Calculated properties

## monoclinic ZrO₂ in P2₁/c, Pt substituting for Zr, charge -1, spin 1/2, about C1 symmetry, nucleus: O with 1 Pt at 1.99 Å and 2 Zr at 2.06 to 2.09 Å, 1.99 Å from the atom with the most spin
HSE06 results
remark: this charge is never the stable one
smallest-magnitude principal value of the ¹⁷O hyperfine tensor: -3.73 MHz
¹⁷O principal hyperfine coupling constant (middle by magnitude): -3.94 MHz
¹⁷O principal hyperfine coupling constant (largest in magnitude): -10.9 MHz
core spin-polarisation contribution to A_iso(¹⁷O): 1.16 MHz

## m-HfO₂, Zr substituting for Hf neighboring W substituting for Hf, charge +1, spin 1/2, about C1 symmetry, nucleus: O with 1 W at 2.09 Å and 3 Hf at 2.19 to 2.31 Å, 2.09 Å from the atom with the most spin
HSE06 results
smallest-magnitude principal value of the ¹⁷O hyperfine tensor: 5.18 MHz
¹⁷O principal hyperfine coupling constant (middle by magnitude): 6.85 MHz
¹⁷O principal hyperfine coupling constant (largest in magnitude): -11.2 MHz
core spin-polarisation contribution to A_iso(¹⁷O): 2.75 MHz

## alpha-Al₂O₃, Sc substituting for Al, charge -1, spin 1/2, about C1 symmetry, nucleus: O with 3 Al at 1.81 to 1.95 Å and 1 Sc at 2.19 Å, 2.19 Å from the atom with the most spin, the 2nd highest in isotropic coupling's size of 3 such
HSE06 results
smallest-magnitude principal value of the ¹⁷O hyperfine tensor: -5.24 MHz
¹⁷O principal hyperfine coupling constant (middle by magnitude): -5.64 MHz
¹⁷O principal hyperfine coupling constant (largest in magnitude): -10.5 MHz
core spin-polarisation contribution to A_iso(¹⁷O): 0.56 MHz

## β-Ga2O3 in C2/m, Sr on Ga's site, charge +1, spin 1, on the Ga site with 6 O at a mean 2.00 Å, about Cs symmetry, nucleus: O with 2 Ga at 1.89 to 2.07 Å and 1 Sr at 2.39 Å, with the most spin, mean of 2 alike
HSE06 results
remark: a lower, rearranged state exists
smallest-magnitude principal value of the ¹⁷O hyperfine tensor: 3.12 MHz
¹⁷O principal hyperfine coupling constant (middle by magnitude): 3.91 MHz
¹⁷O principal hyperfine coupling constant (largest in magnitude): -141 MHz
core spin-polarisation contribution to A_iso(¹⁷O): 41.1 MHz